DFT results

Q: What does DFT (r2SCAN) give for cubic NiP2 in Pa-3?
A: The T_vis (daylight, 200 nm thick film) is 0.0 %, the spectral reflectance at 633 nm is 55 %, the plasmonic quality factor −ε_1/ε_2 at 633 nm is 0.00 and the polarization contrast in reflectance at 633 nm is 0 points.

Q: What does DFT (r2SCAN) give for niobium diantimonide in C2/m, no. 12?
A: The T_vis (daylight, 200 nm thick film) is 0.0 %.

Task: estimate the DFT (r2SCAN) result for silver monoxide in C2/m, no. 12.
Answer: T_vis (daylight, 200 nm thick film) 0.0 %